Computed values

(110) Zr5C2N3 surface [I4/mmm], 6.9-Å-thick slab
functional: GGA-PBEsol
density of states within about 0.2 eV of the Fermi level: 0.272 states/eV per atom

MgSc2Ir [Fm-3m]
functional: r²SCAN
density of states within about 0.2 eV of the Fermi level: 0.781 states/eV per atom
mean Fermi velocity: 2.935 10⁵ m/s

Y4PdCu2Zn [R-3m]
functional: SOGGA
density of states within about 0.2 eV of the Fermi level: 0.623 states/eV per atom

(10-10) LaPdGa surface [P-62m], 12.4-Å-thick slab
functional: r²SCAN
density of states within about 0.2 eV of the Fermi level: 0.671 states/eV per atom

Y2Al3Si2 [C2/m], (100) surface, 9.9 Å film
functional: r²SCAN
density of states within about 0.2 eV of the Fermi level: 0.560 states/eV per atom

(10-10) Ti2Pt3Cu3 surface [R32], 6.1-Å-thick slab
functional: r²SCAN
density of states within about 0.2 eV of the Fermi level: 0.705 states/eV per atom

(010) V5Mo surface [C2/m], 8.5-Å-thick slab
functional: GGA-PBEsol
density of states within about 0.2 eV of the Fermi level: 1.332 states/eV per atom

(101) TbTi2Ga4 surface [I4/mmm], 8.4-Å-thick slab
functional: r²SCAN
remark: doubtful: the cell isn't fully relaxed
density of states within about 0.2 eV of the Fermi level: 0.583 states/eV per atom
spin polarisation near the Fermi level: 0.55 %
largest spin moment on one atom: 6.114 μB

(010) NbCoGe surface [Pnma], 3.7-Å-thick slab
functional: GGA-PBEsol
density of states within about 0.2 eV of the Fermi level: 1.035 states/eV per atom

(110) La2Rh2Ga surface [Cmce], 10.1-Å-thick slab
functional: HSE
density of states within about 0.2 eV of the Fermi level: 0.699 states/eV per atom

(100) YPd3Au4 surface [Immm], 5.9-Å-thick slab
functional: r2SCAN+SOC
density of states within about 0.2 eV of the Fermi level: 0.420 states/eV per atom

(100) MoGeSi surface [P4/nmm], 6.8-Å-thick slab
functional: r²SCAN
density of states within about 0.2 eV of the Fermi level: 0.408 states/eV per atom

IrPt2S6 [C2/m]
functional: rev-vdW-DF2
density of states within about 0.2 eV of the Fermi level: 0.447 states/eV per atom

LaIr2GeP [P4/nmm], (100) surface, 4.1 Å film
functional: HSE
remark: doubtful
density of states within about 0.2 eV of the Fermi level: 0.508 states/eV per atom

LaPtAuSi2 [P4/nmm]
functional: HSE
density of states within about 0.2 eV of the Fermi level: 0.251 states/eV per atom

AgGa4Al3 [C2/m], (010) surface, 5.8 Å film
functional: HSE
density of states within about 0.2 eV of the Fermi level: 0.303 states/eV per atom

NbRhAu [I4mm]
functional: mBEEF
density of states within about 0.2 eV of the Fermi level: 0.583 states/eV per atom
mean Fermi velocity: 3.764 10⁵ m/s

(010) PtPd5GeSi2 surface [Amm2], 16.7-Å-thick slab
functional: DFT-LDA
density of states within about 0.2 eV of the Fermi level: 0.222 states/eV per atom

NbAu2 [I4/mmm]
functional: rVV10+SOC
remark: doubtful
density of states within about 0.2 eV of the Fermi level: 0.656 states/eV per atom
mean Fermi velocity: 6.300 10⁵ m/s

(001) CrCu8 surface [I4/mmm], 5.4-Å-thick slab
functional: HSEsol
remark: doubtful
density of states within about 0.2 eV of the Fermi level: 0.284 states/eV per atom

(010) Sr2PtZn surface [Amm2], 6.7-Å-thick slab
functional: r²SCAN
remark: doubtful
density of states within about 0.2 eV of the Fermi level: 0.488 states/eV per atom

(110) Ti2Nb2CN3 surface [P4mm], 10.8-Å-thick slab
functional: GGA-PBEsol
density of states within about 0.2 eV of the Fermi level: 0.406 states/eV per atom

(110) CaLaPdAu surface [F-43m], 10.2-Å-thick slab
functional: r²SCAN
density of states within about 0.2 eV of the Fermi level: 0.780 states/eV per atom

(101) VWPd4 surface [P4/mmm], 10.6-Å-thick slab
functional: r2SCAN+rVV10
density of states within about 0.2 eV of the Fermi level: 0.768 states/eV per atom